Calculated properties

formula, space group, theory, result
In3CoSc3Ge2, P-62m, r2SCAN meta-GGA, average net Bader charge per Sc atom 1.50 e; average net Bader charge per Co atom -0.97 e; average net Bader charge per In atom -0.15 e; average net Bader charge per Ge atom -1.54 e
NaPaAs2O8, I-4m2, r2SCAN meta-GGA, average net Bader charge per Na atom 0.90 e; average net Bader charge per Pa atom 3.13 e; average net Bader charge per As atom 2.84 e; average net Bader charge per O atom -1.21 e
FeTi2P3O12, R-3c, r²SCAN+U, average net Bader charge per Fe atom 1.58 e; average net Bader charge per Ti atom 2.34 e; average net Bader charge per P atom 3.91 e; average net Bader charge per O atom -1.50 e
MnH3C7O3, P-1, r²SCAN+rVV10, average net Bader charge per Mn atom 1.04 e; average net Bader charge per H atom 0.13 e; average net Bader charge per C atom 0.32 e; average net Bader charge per O atom -1.21 e
Sn2PtRuTa2, I-42d, r2SCAN meta-GGA, average net Bader charge per Ta atom 1.39 e; average net Bader charge per Ru atom -1.41 e; average net Bader charge per Pt atom -1.87 e; average net Bader charge per Sn atom 0.25 e
MnLi2SiS4, I-4, r2SCAN meta-GGA, average net Bader charge per Li atom 0.89 e; average net Bader charge per Mn atom 1.23 e; average net Bader charge per Si atom 2.71 e; average net Bader charge per S atom -1.43 e
Fe2Er2Si2C, C2/m, r2SCAN meta-GGA, average net Bader charge per Er atom 1.65 e; average net Bader charge per Fe atom -0.17 e; average net Bader charge per Si atom -0.74 e; average net Bader charge per C atom -1.48 e
RhNi9Fe2, P4/mmm, r2SCAN meta-GGA, average net Bader charge per Fe atom 0.51 e; average net Bader charge per Ni atom -0.08 e; average net Bader charge per Rh atom -0.32 e